{"compound": "α-cristobalite SiO2(101) with 4.9 single silanols per nm²", "system": "etch step (*O)Si(CH3)3 + HCl(g) → *OH + SiCl(CH3)3(g) (HCl breaking the last Si-O back bond), 1.63 nm² cell", "method": "RPBE//r2SCAN+rVV10", "remark": "r2SCAN+rVV10 missed its lab check on barriers", "energy barrier from the adsorbed reactants to the transition state [eV]": 1.05, "TS energy relative to isolated reactants [eV]": 1.35, "reverse barrier height measured from the adsorbed product state [eV]": 1.41, "overall activation barrier including desorption (largest uphill energy difference from any state to a later one) [eV]": 1.35}
{"compound": "stepped silicon (001)-(2×1) surface, rebonded SB edge structure, all other surface sites capped by H", "system": "reaction Si3H8(g) → SiH(SiH3)2* + H* (dissociative adsorption) at the two atoms of the upper terrace's last dimer (bare Si and bare Si), 4.73 nm² surface cell", "method": "RPBE//r2SCAN+rVV10", "remark": "r2SCAN+rVV10 missed its lab check on barriers", "activation barrier from the adsorbed state [eV]": -0.08, "ETS relative to separated reactants [eV]": 0.26, "backward reaction barrier [eV]": 1.94, "energetic span δE, max(Ej − Ei) with state j after state i [eV]": 0.34}